{"formula": "the gas-phase reaction HfCp2Cl2 + cyclo[NHSiH2NHSiH2] → Hf(NHSiH2NHSiH2(cyclo[CHCHCHCHCH]))CpCl2", "case": "second reactant: a molecular model of a silazane ring of two Si; surface modeled: silicon nitride", "xc": "ωB97M-V//ωB97X-D3(BJ)", "remark": "not checked against measurements; another of the model's groups binds in the highest saddle, which may lie too low; a structure keeps a stray imaginary mode; part of the path wasn't followed, so the barrier may be higher", "activation enthalpy at 298 K (from separated reactants, singlet path) [kJ/mol]": 76.9}
{"formula": "gas-phase insertion Pt(MeCp)(CH3)3 + SiHCl → Pt(SiHClCH3)(MeCp)(CH3)2", "xc": "PBE0-D3(BJ)//ωB97X-D3(BJ)", "remark": "the same calculation in ωB97M-V missed its lab check on activation energies", "activation enthalpy at 298 K (from separated reactants, singlet path) [kJ/mol]": -13.1}